phosphorus substituted for aluminum at the (101)[010] symmetrical tilt grain boundary in theta-CuAl2, 1 solute atom per 0.92 nm² | RPBE (remark: not checked against measurements; a lower structure of the clean boundary exists) | Rice-Wang change in the work of separation per solute atom (negative if embrittling) (solute at its most stable site on either fracture surface): -0.66 eV
gas-phase dissociative electron attachment e⁻ + TaF4(SMe) → TaF3(SMe) + F⁻ | PBE0-D3(BJ)//ωB97X-D3(BJ) (remark: not checked against measurements) | thermochemical threshold energy at 0 K: 2.59 eV
Cu interstitial in a-SiOCN with 11% H, in the +2 charge state, mean over the most stable site of each cell | DFT-r2SCAN (remark: the glass is a bond-switching model) | Bader charge of Cu: 0.98 e | net spin moment: 1 μB
H at an interstitial site in amorphous InGaZnO4 formed by cooling at 3 K/ps, structure 1, 168 atoms per cell | DFT-HSE06 (remark: a learned potential made the glass; not checked against measurements; the RPA puts such levels lower in energy) | transition level below conduction band (+1/-1, between each charge's most stable site, counting only the hydride at -1): -0.95 eV | transition level below conduction band (+1/-1, between each charge's most stable site): -0.66 eV
gaseous HfF2(NMe2), name: (dimethylamido)difluorohafnium | ωB97M-V//ωB97X-D3(BJ) (remark: not checked against measurements) | vertical ionization energy: 7.04 eV | adiabatic ionization energy: 6.81 eV | vertical electron affinity: 0.69 eV | adiabatic electron affinity: 0.73 eV | anion vertical detachment energy: 0.79 eV
V_O defect in amorphous In-Ga-Zn oxide, In/Ga/Zn = 2/3/1, structure 6, 174 atoms per cell | HSE06 (relaxed in HSE06) + transition-state theory with r2SCAN prefactors (remark: a learned potential made the glass; not checked against measurements; a lower path may be missing) | activation energy of the defect's diffusivity (charge +2, 100 to 400 °C): 1.73 eV | log10 of the diffusivity's Arrhenius prefactor in cm²/s (charge +2, 100 to 400 °C): -1.4
the third transition state in the aqueous cleavage of the Si-N bond of Si(NH2)2(OH)-N(SiH3)2 (a cluster model of silicon nitride) by HF2⁻, 3 further explicit waters, etchant at 1 mol/L, associative path; at this point: H transfer | ωB97M-V/SMD//B3LYP-D4 | Si-N Wiberg bond order (bond to the leaving group): 0.55 | intrinsic atomic orbital charge on the central Si: 1.76 e | intrinsic atomic orbital charge on the leaving N: -1.23 e
monoclinic HfO2(-111) hydroxylated to 2.3 bridged and 2.3 terminal OH groups/nm², Hf atom (in C5H6HfO; bonded to O and 5 C, and to 3 O of the surface) of the adsorbed product of the step (O)2Hf(C5H5)(NMe2)* + H2O → (O)2Hf(C5H5)(OH)* + HNMe2 (earlier: HfCp(NMe2)3 binds at O-H and loses NMe2 as HNMe2, then the grafted group loses NMe2 as HNMe2 to another O-H), adsorbed at a surface density of 0.76 × 10¹⁴ per cm² | r2SCAN ΔSCF on r2SCAN+rVV10 geometries (remark: its lab check passed, but had no case like this; the product may have lower forms; less sure for a transition metal in a compound) | core-level Hf 4f7/2 binding-energy shift (relative to the substrate's own line): -0.16 eV | initial-state part of the Hf 4f7/2 shift (relative to the substrate's own line): -0.22 eV | final-state (screening) part of the Hf 4f7/2 shift (relative to the substrate's own line): 0.06 eV